orthorhombic CdSnO$_{3}$, gap: HSE06, wavelength: 589, thickness: 500; r²SCAN; theoretical E$_{P}$ at the smallest direct gap: 0.00 eV
ScInS$_{3}$ [Cmc2$_{1}$], gap: HSE06, wavelength: 589, thickness: 500; r²SCAN; theoretical E$_{P}$ at the smallest direct gap: 0.36 eV
BaYCuS$_{3}$ [Cmcm], gap: HSE06, wavelength: 589, thickness: 500; r²SCAN; theoretical E$_{P}$ at the smallest direct gap: 0.01 eV
InAlO$_{3}$ [P6$_{3}$/mmc], gap: HSE06, wavelength: 589, thickness: 500; r²SCAN; theoretical E$_{P}$ at the smallest direct gap: 3.07 eV
Be$_{2}$Si$_{2}$AsP$_{3}$ [C2], gap: HSE06, wavelength: 589, thickness: 500; r²SCAN; theoretical E$_{P}$ at the smallest direct gap: 0.03 eV
m-Li$_{2}$ZrO$_{3}$, gap: HSE06, wavelength: 589, thickness: 500; r²SCAN; theoretical E$_{P}$ at the smallest direct gap: 0.05 eV
CaSiP2 [P41212], gap: HSE06, wavelength: 589, thickness: 500; r²SCAN; theoretical E$_{P}$ at the smallest direct gap: 0.00 eV
Cu$_{7}$TlP$_{16}$ [P1], gap: HSE06, wavelength: 589, thickness: 500; r²SCAN; theoretical E$_{P}$ at the smallest direct gap: 0.02 eV
hexagonal CsMnF$_{3}$, gap: HSE06, wavelength: 589, thickness: 500; r2SCAN+U; theoretical E$_{P}$ at the smallest direct gap: 0.04 eV
In2SiS3 [P-1], gap: G0W0, wavelength: 589, thickness: 500; r²SCAN; theoretical E$_{P}$ at the smallest direct gap: 0.22 eV
Ca$_{4}$NCl$_{5}$ [C2/m], gap: HSE06, wavelength: 589, thickness: 500; r²SCAN; theoretical E$_{P}$ at the smallest direct gap: 0.55 eV
double perovskite Ca$_{3}$TeO$_{6}$, gap: HSE06, wavelength: 589, thickness: 500; r²SCAN; theoretical E$_{P}$ at the smallest direct gap: 0.00 eV
orthorhombic inverse perovskite Ca$_{3}$GeO [Pnma], gap: HSE06, wavelength: 589, thickness: 500; r2SCAN+rVV10; theoretical E$_{P}$ at the smallest direct gap: 2.62 eV
TiGe$_{16}$Si$_{15}$S$_{48}$ [P1], gap: HSE06, wavelength: 589, thickness: 500; r2SCAN+D4; theoretical E$_{P}$ at the smallest direct gap: 0.04 eV
CsCuO [Cmcm], gap: HSE06, wavelength: 589, thickness: 500; r²SCAN; theoretical E$_{P}$ at the smallest direct gap: 0.00 eV
cubic MgZrF$_{6}$, gap: HSE06, wavelength: 589, thickness: 500; r²SCAN; theoretical E$_{P}$ at the smallest direct gap: 0.00 eV
Rb$_{2}$MgSnTe$_{4}$ [I$\bar{4}$2m], gap: HSE06, wavelength: 589, thickness: 500; r²SCAN; theoretical E$_{P}$ at the smallest direct gap: 0.00 eV
Li3LaP2 [P-3m1], gap: G0W0, wavelength: 589, thickness: 500; r²SCAN; theoretical E$_{P}$ at the smallest direct gap: 1.62 eV